Calculated properties

- Ag2YTe2F in Cmmm: PET-MAD-S 1.6 (machine-learned potential) compression modulus 47 GPa
- Cd2HgSeTe2 in P3m1, no. 156, (0001) in-plane biaxial strain of -0.75%: r²SCAN cell volume per atom 33.1 Å^3/atom
- Sc6MgCdC2 in Fm-3m, no. 225, (001) in-plane biaxial strain of +1.5%: PBE cell volume per atom 19.6 Å^3/atom
- ZnTe in P63mc: PBE hole effective mass mh* harmonically averaged over directions 0.190 m_e [observed: ZnTe (zincblende, F-43m): hole mass 0.65 m_e (300 K)]